BeMg3SeTeS2 [Cm], +1.6% uniaxial strain along [010]
functional: r2SCAN meta-GGA
strain energy per atom: 1.132 meV/atom
applied uniaxial stress (σ > 0 for tension): 0.945 GPa

Cd₂RbCsP₂ [P4mm], +1.6% (001) biaxial strain
functional: DFT (PBEsol)
strain energy per atom: 2.689 meV/atom
average in-plane normal stress (+ tensile, − compressive): 0.953 GPa

PtSeSO8 [Cm], +1.6% biaxial strain in the (010) plane
functional: PET-OMat-S+D3(BJ) (machine-learned potential)
strain energy per atom: 0.949 meV/atom
average in-plane normal stress (+ tensile, − compressive): 0.673 GPa

Al₂Co₃V [P4/mmm], uniaxial [001] strain of +2.4%
functional: HISS
remark: doubtful
strain energy per atom: 1.275 meV/atom
applied uniaxial stress (σ > 0 for tension): 2.041 GPa

ZnSrO₂ [R-3m], (10-10) plane strained biaxially by +2%, remaining dimensions unchanged
functional: r2SCAN+D4
strain energy per atom: 8.640 meV/atom
average in-plane normal stress (+ tensile, − compressive): 3.569 GPa

ZnCdTe₂ [R3m], shear strain of +6.75% between the [1-100] and [0001] directions
functional: PBEsol+D3(BJ)
strain energy per atom: 6.335 meV/atom
shear stress σ_s: 0.992 GPa

Ag₄Cl₃Br [I-42m], uniaxial [001] strain of +0.75%
functional: r2SCAN meta-GGA
strain energy per atom: 0.008 meV/atom
applied uniaxial stress (σ > 0 for tension): 0.012 GPa

In3AlAs2Sb2 [P3m1], +2% uniaxial strain along [0001], other dimensions held
functional: PET-OMAD-S (machine-learned potential)
strain energy per atom: 3.436 meV/atom
applied uniaxial stress (σ > 0 for tension): 1.827 GPa

rutile SnO₂, +2.4% (110) biaxial strain
functional: DFT (PBEsol)
strain energy per atom: 20.32 meV/atom
average in-plane normal stress (+ tensile, − compressive): 10.72 GPa

NaLiSrSiO4 [I-4], -3% biaxial strain in the (001) plane
functional: vdW-DF2
strain energy per atom: 9.428 meV/atom
average in-plane normal stress (+ tensile, − compressive): -3.754 GPa

SnSi₂ [I4₁/amd], -0.75% (001) biaxial strain
functional: DFT (PBEsol)
strain energy per atom: 1.060 meV/atom
average in-plane normal stress (+ tensile, − compressive): -0.926 GPa

AlCoVLi [F-43m], -1.2% (001) biaxial strain
functional: DFT (PBEsol)
strain energy per atom: 2.988 meV/atom
average in-plane normal stress (+ tensile, − compressive): -3.481 GPa

SnGeSi6 [Pmm2], +3% shear strain between [010] and [001]
functional: GFN1-xTB (tight binding)
strain energy per atom: 2.828 meV/atom
shear stress σ_s: 1.297 GPa

GeSi₄C₄Sn [I-4], uniaxial [001] strain of +1.5%
functional: vdW-DF2
strain energy per atom: 2.073 meV/atom
applied uniaxial stress (σ > 0 for tension): 3.231 GPa

SnHf₂S₃Se₃ [P3m1], -3% (0001) biaxial strain
functional: DFT-LDA
strain energy per atom: 20.45 meV/atom
average in-plane normal stress (+ tensile, − compressive): -5.178 GPa

4H-SiC, uniaxial [11-20] strain of +1.6%
functional: PET-OMAD-S+D3(BJ) (machine-learned potential)
strain energy per atom: 3.600 meV/atom
applied uniaxial stress (σ > 0 for tension): 7.017 GPa

GaIn₃Se₃S [R3m], shear strain of +1.5% between the [1-100] and [0001] directions
functional: rev-vdW-DF2
strain energy per atom: 0.157 meV/atom
shear stress σ_s: 0.125 GPa

BN [Fmm2], shear strain of +4.5% between the [100] and [010] directions
functional: r2SCAN+rVV10
strain energy per atom: 0.673 meV/atom
shear stress σ_s: 0.540 GPa

B2 AlNi, shear strain of +4.5% between the [110] and [001] directions
functional: CHGNet 0.3.0 (machine-learned potential)
strain energy per atom: 4.063 meV/atom
shear stress σ_s: 2.595 GPa

Cs2CaI4 [I4/mmm], +1.6% biaxial strain in the (001) plane
functional: DFT (PBEsol)
strain energy per atom: 2.135 meV/atom
average in-plane normal stress (+ tensile, − compressive): 0.416 GPa

AlGaInN₃ [P3m1], ε = +2% along [0001], all other strain components zero
functional: DFT (PBEsol)
strain energy per atom: 5.335 meV/atom
applied uniaxial stress (σ > 0 for tension): 6.926 GPa

PbS₂ [I4/mcm], uniaxial [100] strain of +2.4%
functional: r2SCAN meta-GGA
strain energy per atom: 1.537 meV/atom
applied uniaxial stress (σ > 0 for tension): 0.870 GPa

Al₂GaN₃ [P6₃mc], +0.5% (0001) biaxial strain
functional: DFT (PBEsol)
strain energy per atom: 0.701 meV/atom
average in-plane normal stress (+ tensile, − compressive): 2.207 GPa

Sn₂AgNi₂Pd [Cmmm], (100) plane strained biaxially by +2.4%, remaining dimensions unchanged
functional: PET-OMat-S (machine-learned potential)
strain energy per atom: 14.62 meV/atom
average in-plane normal stress (+ tensile, − compressive): 5.052 GPa